First-principles data

| crystal | symmetry | functional | result |
|---|---|---|---|
| ordered Mg0.2Zn0.8O | P3m1 | r2SCAN | second-order elastic constant C11 209 GPa; second-order elastic constant C12 124 GPa; second-order elastic constant C13 108 GPa; second-order elastic constant C33 205 GPa; second-order elastic constant C44 41.1 GPa; second-order elastic constant C14 -0.4 GPa |
| Ti2Rh2Sn | P4/mbm | r2SCAN | second-order elastic constant C11 244 GPa; second-order elastic constant C12 158 GPa; second-order elastic constant C13 107 GPa; second-order elastic constant C33 310 GPa; second-order elastic constant C44 61.0 GPa; second-order elastic constant C66 54.0 GPa |
| Cu3AsS4 | P-43m | r2SCAN | second-order elastic constant C11 106 GPa; second-order elastic constant C12 67.4 GPa; second-order elastic constant C44 42.7 GPa |
| ordered Ba0.5Sr0.5NiAs2 | Amm2 | r2SCAN | second-order elastic constant C44 50.5 GPa; second-order elastic constant C55 8.1 GPa; second-order elastic constant C66 32.3 GPa |
| ScFe5Al7 | Imm2 | r2SCAN | second-order elastic constant C44 66.4 GPa; second-order elastic constant C55 65.5 GPa; second-order elastic constant C66 78.3 GPa |
| Na2CuSi4O10 | P-1 | r2SCAN | second-order elastic constant C44 24.7 GPa; second-order elastic constant C55 37.9 GPa; second-order elastic constant C66 39.5 GPa; second-order elastic constant C14 -1.2 GPa; second-order elastic constant C15 12.4 GPa; second-order elastic constant C16 -9.5 GPa |
| Ag3F5 | C2/m | r2SCAN | second-order elastic constant C44 7.5 GPa; second-order elastic constant C55 16.1 GPa; second-order elastic constant C66 9.7 GPa; second-order elastic constant C15 -10.8 GPa; second-order elastic constant C25 -4.7 GPa; second-order elastic constant C35 -9.4 GPa |
| ScZr2NbC4 | P2/m | r2SCAN | second-order elastic constant C44 174 GPa; second-order elastic constant C55 179 GPa; second-order elastic constant C66 172 GPa; second-order elastic constant C15 -15.0 GPa; second-order elastic constant C25 10.8 GPa; second-order elastic constant C35 -2.6 GPa |